compound; case; theory; remark; result
β-Si3N4(0001) with a mixed termination of 6.0 NH and 6.0 F per nm²; etch step (*N)2(*NH)SiF + HF(g) + NH3(g) → (*N)2SiF2···*NH2 + NH3(g) (HF adding across the Si-N back bond (to *NH), with NH3 as the proton's relay), 1.50 nm² supercell; rev-vdW-DF2//r2SCAN+rVV10; not checked against measurements; "E(slab with both reactants co-adsorbed) − E(slab) − ΣE(isolated molecules) -1.18 eV; energy of the separated products relative to the separated reactants 0.23 eV; relative energy of the adsorbed product state (separated reactants = 0) -0.22 eV; desorption energy of the gas-phase product 0.45 eV"
hydroxylated α-quartz SiO2(0001) with 9.7 geminal silanols per nm²; etch step (*O)2SiF2 + HF(g) + HF(g) → (*O)SiF3 + *OH + HF(g) (HF breaking the Si-O back bond, with a second HF as the proton's relay), surface unit cell of 1.44 nm²; rev-vdW-DF2//r2SCAN+rVV10; not checked against measurements; "initial-state coadsorption energy E_coads for both molecules (negative values indicate binding) -1.12 eV; net reaction energy including product desorption, relative to the separated reactants 0.07 eV; most favorable ΔEr among the sites examined, with reactants and products both at infinite separation -0.29 eV; reaction energy with products still adsorbed, relative to the separated reactants -0.27 eV"
dimer-reconstructed (100) face of Si0.5Ge0.5 with OH bound to each dimer's silicon atom and H to its germanium partner, alternating sides along the row; etch step (*Ge)(*GeH)(*Si)Si(OH) + HF(g) + H2O(g) → (*Ge)(*GeH)SiF(OH) + *SiH + H2O(g) (HF breaking the Si-Si back bond, with H2O as the proton's relay), Si site with initial bond lengths Si–O 1.66 Å, Si–Si 2.36 Å, Si–Ge 2.40 and 2.47 Å, cleavage of the 2.36 Å bond, 1.22 nm² surface cell; HSE06-D3(BJ)//r2SCAN+rVV10 with a ωB97M-V cluster correction; "not checked against measurements; one random arrangement of the alloy"; E(slab with both reactants co-adsorbed) − E(slab) − ΣE(isolated molecules) -1.18 eV
Ge(100)-(2×1), with one H on each dimer atom; etch step (*Ge)2(*GeH)GeH + HF(g) + H2O(g) → (*Ge)(*GeH)GeHF + *GeH + H2O(g) (HF breaking the Ge-Ge back bond, with H2O as the proton's relay), 1.28 nm² cell; RPBE//r2SCAN+rVV10; not checked against measurements; "E(slab with both reactants co-adsorbed) − E(slab) − ΣE(isolated molecules) -0.01 eV; energy of the separated products relative to the separated reactants 0.66 eV; relative energy of the adsorbed product state (separated reactants = 0) 0.64 eV; desorption energy of the gas-phase product 0.02 eV"
Si(110) surface with each topmost Si atom bonded to one H atom; etch step (*Si)(*SiH)2SiF + HF(g) + HF(g) → (*SiH)2SiF2 + *SiH + HF(g) (HF breaking the Si-Si back bond, with a second HF as the proton's relay), 1.25 nm² supercell; HSE06-D3(BJ)//r2SCAN+rVV10 with a ωB97M-V cluster correction; not checked against measurements; "E(slab with both reactants co-adsorbed) − E(slab) − ΣE(isolated molecules) -0.64 eV; energy of the separated products relative to the separated reactants -1.02 eV; relative energy of the adsorbed product state (separated reactants = 0) -1.24 eV; desorption energy of the gas-phase product 0.22 eV"
fluorinated monoclinic ZrO2(-111), with 18.0 F per nm²; etch step *ZrF5 + *O + HF(g) + H2O(g) → *ZrF5-F + *O-H + H2O(g) (HF splitting its H-F bond over ZrF5 and O, with H2O as the proton's relay), 1.33 nm² cell; ωB97M-V//r2SCAN+rVV10; "not checked against measurements; the surface is metastable, as it has a lower form"; initial-state coadsorption energy E_coads for both molecules (negative values indicate binding) -1.71 eV
InP(100)-(2×2), ending in P dimers with one H each; etch step *In + *PH + HCl(g) + H2O(g) → *In-Cl + *PH-H + H2O(g) (HCl splitting its H-Cl bond over In and PH, with H2O as the proton's relay), surface unit cell of 1.39 nm²; RPBE//r2SCAN+rVV10; not checked against measurements; "initial-state coadsorption energy E_coads for both molecules (negative values indicate binding) -0.17 eV; net reaction energy including product desorption, relative to the separated reactants -0.73 eV; reaction energy with products still adsorbed, relative to the separated reactants -0.74 eV; E_des of the gaseous product 0.01 eV"
GaAs(110), with one OH on each top Ga and one H on each top As; etch step *Ga + *OH + HF(g) + H2O(g) → *Ga-F + H2O(g) + H2O(g) (HF turning OH into H2O, with H2O as the proton's relay), surface unit cell of 1.35 nm²; ωB97M-V//r2SCAN+rVV10; "not checked against measurements; the surface is metastable, as it has a lower form"; "initial-state coadsorption energy E_coads for both molecules (negative values indicate binding) -1.23 eV; net reaction energy including product desorption, relative to the separated reactants -0.07 eV; most favorable ΔEr among the sites examined, with reactants and products both at infinite separation -0.37 eV; reaction energy with products still adsorbed, relative to the separated reactants -1.49 eV"
hydroxylated anatase TiO2(001), with 4.7 terminal OH per nm²; etch step *Ti + *OH + HF(g) + H2O(g) → *Ti-F + H2O(g) + H2O(g) (HF turning OH into H2O, with H2O as the proton's relay), surface unit cell of 1.28 nm²; RPBE//r2SCAN+rVV10; not checked against measurements; initial-state coadsorption energy E_coads for both molecules (negative values indicate binding) -0.84 eV
amorphous InGaZnO4 with an OH coverage of 6.9 nm⁻²; etch step *Zn + *OH + HF(g) + H2O(g) → *Zn-F + H2O(g) + H2O(g) (HF turning OH into H2O, with H2O as the proton's relay, with its F going to Zn), surface unit cell of 1.16 nm²; RPBE//r2SCAN+rVV10; "not checked against measurements; one patch of a glass that a learned potential made; the surface is metastable, as it has a lower form"; "initial-state coadsorption energy E_coads for both molecules (negative values indicate binding) -1.20 eV; net reaction energy including product desorption, relative to the separated reactants 0.51 eV; most favorable ΔEr among the sites examined, with reactants and products both at infinite separation -0.33 eV; reaction energy with products still adsorbed, relative to the separated reactants -0.86 eV"
hydroxylated monoclinic HfO2(-111) (2.3 terminal OH nm⁻², 2.3 bridging OH nm⁻²); etch step *Hf + *OH + HF(g) + NH3(g) → *Hf-F + H2O(g) + NH3(g) (HF turning OH into H2O, with NH3 as the proton's relay), surface unit cell of 1.31 nm²; HSE06-D3(BJ)//r2SCAN+rVV10; not checked against measurements; "initial-state coadsorption energy E_coads for both molecules (negative values indicate binding) -1.99 eV; net reaction energy including product desorption, relative to the separated reactants -0.52 eV; reaction energy with products still adsorbed, relative to the separated reactants -2.39 eV; total desorption energy of both gaseous products 1.87 eV"